Computed values

With HSE06, we obtain for a neutral P-on-N antisite (site 4 of 5) in InAl5N5P in Cm (36-atom cell, from the pure elements) (remark: doubtful: it includes the strain energy of another functional's geometry) a formation energy E_f of 3.1 eV.
Calculations on the Zr2ZnIn(110) surface in P4/mmm (6.4 Å film) with r2SCAN yield a work function of 3.7 eV.
Calculations on a neutral Hf vacancy in strontium hafnate in R-3c (30-atom cell) with HSE06 (remark: doubtful: the cell's symmetry or starting geometry may have kept it from a lower structure) yield a computed largest E_g near the Fermi energy of 4.327 eV, a computed E_LUMO − E_HOMO of 0.000 eV and a maximum spin magnetic moment on a single atom of 0.508 μ_B. Experiment gives undoped SrHfO3 (cubic perovskite, Pm-3m) a band gap of 6.1 eV.
With r2SCAN+rVV10, we obtain for TiRu3Al2 in Cmmm an electronic density of states near the Fermi level (within about 0.2 eV) of 0.643 states/eV per atom.
With HSEsol, we obtain for a substitutional Br impurity at the B site in manganese diboride in P6/mmm (1 in 16) a net spin magnetisation per cell of 0.054 μ_B and a maximum spin magnetic moment on a single atom of 3.751 μ_B.
With optB88-vdW, we obtain for a substitutional As impurity at the Si site in RuNi3Si8 in Fmmm (1 in 16) (remark: doubtful: it includes the strain energy of another functional's geometry) a substitutional energy of 0.8 eV.
Calculations on Se substituting for N in MgCN2 in R-3m (1 in 32) with DSH yield a computed largest E_g near the Fermi energy of 3.155 eV, a net spin magnetisation per cell of 1 μ_B and a maximum spin magnetic moment on a single atom of 0.331 μ_B.
With BEEF-vdW, we obtain for the (11-20) surface of Zr3NbC2N2 in R-3m (6.4 Å film) (remark: doubtful: it includes the strain energy of another functional's geometry) a surface energy γ of 2.9 J/m^2.